Calculated properties

With r2SCAN+rVV10, we obtain for CrS6F2 (space group No. 12) a number of electrons in occupied 3d states per Cr atom of 4.3, an occupied Cr 3d band centre relative to the VBM of -1.92 eV, a number of electrons in occupied 3p states per S atom of 3.7, an occupied S 3p band centre relative to the VBM of -4.38 eV, a number of electrons in occupied 2p states per F atom of 5.7 and an occupied F 2p band centre relative to the VBM of -5.48 eV. With r2SCAN meta-GGA, we obtain for Y4RhIr3 (space group P4/mmm) a computed band gap with SOC of 0.00 eV. With r2SCAN+rVV10, we obtain for Fr2SeBr4 (space group I4/mmm) a computed VBM–CBM gap of 2.10 eV. Calculations on intermetallic TiTaFe2 (space group No. 123) with r2SCAN meta-GGA yield a saturation magnetization of 0.23 T and a spin polarization P at the Fermi energy of 52 %. With r2SCAN+rVV10, we obtain for A7 P (space group R-3m) a reflectivity for light of wavelength 450 nm of 59 %, a reflectivity for light of wavelength 550 nm of 61 %, a reflectivity for light of wavelength 633 nm of 62 % and a reflectivity for light of wavelength 650 nm of 62 %. Calculations on Ag5Au6Sb (space group Immm) with r2SCAN meta-GGA yield an average interband ε₂ between 800 and 2500 nm of 55. Calculations on Cr2FeC (chromium iron carbide) (space group No. 62) with r2SCAN meta-GGA yield a Vzz(Cr) of 2.34 ×10²¹ V/m², a η of the EFG at Cr of 0.78, a magnitude of the Cr quadrupole coupling constant of 8.49 MHz, a highest nuclear quadrupole resonance frequency of chromium of 4.66 MHz, a Vzz(Fe) of -4.50 ×10²¹ V/m² and a η of the EFG at Fe of 0.35. With HSE06 hybrid DFT, we obtain for FrNiO2 (francium nickel oxide) (space group No. 12) a computed minimum direct energy gap of 3.07 eV and a computed band gap with SOC of 3.06 eV. Calculations on Nb2V4Fe3N3 (niobium vanadium iron nitride) (space group No. 15) with r2SCAN meta-GGA yield a largest sphere-integrated spin magnetic moment of 2.76 μB and a stabilization energy of the best altermagnetic state over the best competing magnetic state of -142 meV per magnetic atom. Calculations on MgIn12Ga6 (space group R-3) with r2SCAN meta-GGA yield an electronic DOS at the Fermi energy of 0.44 per eV per atom. With r2SCAN+rVV10, we obtain for C3H2F3N3S (space group No. 14) an average volume of carbon atoms by Bader partitioning of 5.9 Å³, an average volume of hydrogen atoms by Bader partitioning of 2.6 Å³, an average volume of nitrogen atoms by Bader partitioning of 14.8 Å³, an average volume of sulfur atoms by Bader partitioning of 25.9 Å³ and an average volume of fluorine atoms by Bader partitioning of 15.2 Å³. With r2SCAN meta-GGA, we obtain for intermetallic WRhIr4 (space group No. 65) a 400–700 nm absorption cross section per volume of a sphere in water in the small-particle limit of 7.2 μm²/μm³ and a 700–1350 nm absorption cross section per volume of a sphere in water in the small-particle limit of 2.6 μm²/μm³. Calculations on AgGaTeS (space group Cc) with r2SCAN+rVV10 yield a Vzz(Te) of -31.2 ×10²¹ V/m², a η of the EFG at Te of 0.67, a Vzz(S) of 7.33 ×10²¹ V/m², a η of the EFG at S of 1, a magnitude of the S quadrupole coupling constant of 12.3 MHz and a highest nuclear quadrupole resonance frequency of sulfur of 7.10 MHz. Calculations on Ta5Tc3 (space group P4/mmm) with r2SCAN meta-GGA yield a number of electrons in occupied 5d states per Ta atom of 3.9, a centroid of the occupied Ta 5d PDOS (EF = 0) of -2.68 eV, a number of electrons in occupied 4d states per Tc atom of 6.2 and a centroid of the occupied Tc 4d PDOS (EF = 0) of -2.78 eV. Calculations on Heusler Fe2VAl with r2SCAN meta-GGA yield an average volume per atom of 11.3 Å³/atom. With r2SCAN meta-GGA, we obtain for the 151Eu Mössbauer spectrum of NaEuFeH6 (sodium europium iron hydride) (space group No. 216) an isomer shift (IS) at the Eu site relative to EuF3 of -7.5 mm/s, a europium nuclear quadrupole coupling e²Qq of 6.15 mm/s, a Vzz(Eu) of 4.89 ×10²¹ V/m² and a η of the EFG at Eu of 0.00. With r2SCAN+U+rVV10, we obtain for CsNiVBr6 (cesium nickel vanadium bromide) (space group No. 5) an electron effective mass m* of 8.00 m0. With r2SCAN+rVV10, we obtain for GaSBr (space group Pmn21) an energy above hull (E_hull) of 0.0 meV atom⁻¹, a cohesive energy per atom of 3.42 eV/atom and a density ρ of 3.97 g/cm³. Calculations on Ni2FeSi (nickel iron silicide) (space group No. 123) with r2SCAN meta-GGA yield a number of electrons in occupied 3d states per Ni atom of 8.9, a centroid of the occupied Ni 3d PDOS (EF = 0) of -2.33 eV, a number of electrons in occupied 3d states per Fe atom of 6.7, a centroid of the occupied Fe 3d PDOS (EF = 0) of -3.17 eV, a number of electrons in occupied 3p states per Si atom of 3.1 and a centroid of the occupied Si 3p PDOS (EF = 0) of -4.96 eV. With r2SCAN meta-GGA, we obtain for intermetallic Mn2FeAl (space group No. 47) a 400–700 nm absorption cross section per volume of a sphere in water in the small-particle limit of 15 μm²/μm³ and a 700–1350 nm absorption cross section per volume of a sphere in water in the small-particle limit of 4.1 μm²/μm³. Calculations on Hf2TiInC (hafnium titanium indium carbide) (space group No. 123) with r2SCAN meta-GGA yield an average volume of hafnium atoms by Bader partitioning of 15.7 Å³, an average volume of titanium atoms by Bader partitioning of 12.0 Å³, an average volume of indium atoms by Bader partitioning of 28.5 Å³ and an average volume of carbon atoms by Bader partitioning of 14.5 Å³. With r2SCAN+rVV10, we obtain for Cs3Ag2CaCl9 (space group P-3m1) a nearest-neighbour Ag–Cl distance of 2.54 angstrom, a nearest-neighbour Ca–Cl distance of 2.68 angstrom and a nearest-neighbour Cs–Cl distance of 3.65 angstrom. With r2SCAN+rVV10, we obtain for Cs2HgF (cesium mercury fluoride) (space group No. 12) a plasma frequency of 2.32 eV, an rms Fermi velocity ⟨v_F²⟩^(1/2) of 3.80 ×10⁵ m/s, a ρ0 × λ of 39.8 ×10⁻¹⁶ Ω m², a min. plasma freq. of 0.44 eV, a highest plasma frequency ωp in any direction of 3.31 eV and a product of bulk resistivity and mean free path (ρ0λ) along the optimal axis of 20.6 ×10⁻¹⁶ Ω m². Calculations on Rb2AsP2 (space group No. 69) with r2SCAN+rVV10 yield a number of electrons in occupied 4p states per Rb atom of 6.0, an occupied Rb 4p band centre relative to the VBM of -12.12 eV, a number of electrons in occupied 4s states per As atom of 1.7, an occupied As 4s band centre relative to the VBM of -11.08 eV, a number of electrons in occupied 4p states per As atom of 3.7 and an occupied As 4p band centre relative to the VBM of -3.32 eV. With r2SCAN+U, we obtain for LiCuNpO4 (lithium copper neptunium oxide) (space group No. 74) a formation energy of -2.25 eV/atom. Calculations on Zn4Ta2O9 (zinc tantalum oxide) (space group No. 165) with r2SCAN shifted to the HSE06 gap yield a direct-transition absorption onset at α = 1 × 10⁴ cm⁻¹ of 5.22 eV, a computed excess of the optical onset over the energy gap of 0.45 eV, a direct-transition absorption onset at α = 10 × 10⁴ cm⁻¹ of 5.85 eV, an α_direct at λ = 589 nm of 0.00 per μm and a η_max of an ideal 0.5 μm thick solar cell (direct transitions only) of 0.0 %. With r2SCAN meta-GGA, we obtain for CaGe2NbO7 (space group C2) an average volume per atom of 13.1 Å³/atom. Calculations on the 121Sb Mössbauer spectrum of SrLaSbTe (space group R3m) with r2SCAN+rVV10 yield an isomer shift (IS) at the Sb site relative to InSb of 1.23 mm/s, an antimony nuclear quadrupole coupling e²Qq of -1.23 mm/s, a Vzz(Sb) of 2.80 ×10²¹ V/m² and a η of the EFG at Sb of 0.00. Calculations on Hf3NbS8 (hafnium niobium sulfide) (space group No. 166) with r2SCAN+rVV10 yield an average volume per atom of 22.1 Å³/atom. With r2SCAN meta-GGA, we obtain for PuP5 (plutonium phosphide) (space group No. 11) a computed VBM–CBM gap of 0.21 eV. Calculations on Rb3CuHg2F9 (space group C2/m) with r2SCAN meta-GGA yield an energy offset ΔE to the next same-spin valence band of 0.53 eV. With HSE06 hybrid DFT, we obtain for KNaPuSe3 (potassium sodium plutonium selenide) (space group No. 11) a computed VBM–CBM gap of 1.10 eV.